compound & space group & case & theory & remark & surface energy [J/m^2] \\
\hline
V$_{4}$Mo$_{5}$ & I4/mmm & (100) slab, 9.1-Å-thick slab & HSE & doubtful: it includes the strain energy of another functional's geometry & 3.62 \\
CaRhSn$_{2}$ & Cmcm & (001) slab, 7.5-Å-thick slab & HSE & doubtful: it includes the strain energy of another functional's geometry & 0.98 \\
CoNi$_{2}$Se$_{4}$ & C2/m & (010) slab, 3.6-Å-thick slab & GGA-PBEsol & - & 0.47 \\
Rb$_{2}$ReCl$_{6}$ & Fm$\bar{3}$m & (111) slab, 5.7-Å-thick slab & r²SCAN & not the ground state & 0.09 \\